Computed values

Task: estimate the RPBE on r2SCAN geometries result for Sb on Cu's site in amorphous Cu50Ta50 (mean over sites) (remark: the same calculation in r2SCAN missed its lab check; a learned potential made the glass; only 1 site gave a value; sites were chosen for an easy hop of the host's atom).
Answer: activation energy of the vacancy hop relative to Cu's own (barrier difference less binding) -0.08 eV

Task: estimate the r2SCAN result for an O atom (bonded to 4 In; 3.11 Å from the defect) at interstitial H (charge +1; as a hydroxyl; nearest metals In at 2.4 Å, In at 2.6 Å, In at 2.6 Å, In at 2.8 Å and In at 2.9 Å) in indium gallium oxide (amorphous, 3 In per 1 Ga) (remark: not checked against measurements; a learned potential made the glass; without the cell's charged background, about 0.2 eV higher per unit of positive charge; with the core hole its sign may differ).
Answer: initial-state O 1s binding-energy shift (relative to its element's mean in the defect-free film) 0.50 eV and initial-state O 1s binding-energy shift (relative to the same atom without the defect) 0.04 eV

Q: What does HSE06 on r2SCAN+rVV10 geometries give for hexagonal WSe2 (2H, P63/mmc) with 12.5% V occupancy of the W site (2.0×10²¹ V atoms/cm³) (bulk layered structure, periodically repeated neutral impurities, r2SCAN+rVV10 lattice of the pure host, spin-orbit coupling not included) (remark: not checked against measurements; one dopant per cell can't show mixed charge states)?
A: The number of free carriers per dopant in the host's bands is 0.00.

Task: estimate the harmonic transition-state theory on RPBE//rev-vdW-DF2 result for the reaction HI* → H* + I* on Rh(111) precovered with 2.5 Me-amd per nm² (1.57 nm² cell, Me-amd: N,N'-dimethylacetamidinate) (remark: any barrier to entering the layer is left out; the saddle is mainly another motion than the bond's breaking).
Answer: log10 of the reaction probability per collision from the gas (300 °C, if the layer doesn't block it) -5.3

Q: What does PBEsol give for an isolated Al adatom on Ti(0001) under 1.5% biaxial compressive strain (remark: not checked against measurements; the program warned about an electronic state)?
A: The hopping diffusion barrier in the easiest direction is 0.030 eV.

Task: estimate the r2SCAN+rVV10 result for CO adsorbed at the bare (10-10) face of β-Si3N4 (associative (non-dissociative) adsorption at 0.76 nm⁻²) (remark: a bond of the surface opens).
Answer: net Bader charge on the adsorbate 0.62 e and vacuum level shift on adsorption 0.24 eV

Q: What does transition-state theory with Eckart tunneling on ωB97M-V//ωB97X-D3(BJ) give for the gas-phase protolysis InCl2I + HI → InClI2 + HCl (remark: this method missed its lab check on rates; overstated, as the saddle lies below the reactants)?
A: The log10 of the rate constant in cm³ molecule⁻¹ s⁻¹ (100 °C, high-pressure limit) is -12.6, the log10 of the rate constant in cm³ molecule⁻¹ s⁻¹ (200 °C, high-pressure limit) is -12.7, the log10 of the rate constant in cm³ molecule⁻¹ s⁻¹ (300 °C, high-pressure limit) is -12.8 and the log10 of the rate constant in cm³ molecule⁻¹ s⁻¹ (400 °C, high-pressure limit) is -12.8.

Task: estimate the r2SCAN+rVV10 on r2SCAN geometries result for amorphous Al3O3N with one added Mo atom (q = +1 e, Fermi level in mid-gap, arithmetic mean over the global-minimum sites of the cells) (remark: not checked against measurements; a learned potential made the glass).
Answer: solution energy (against bulk Mo) 3.25 eV and solution energy (against a free Mo atom) -2.74 eV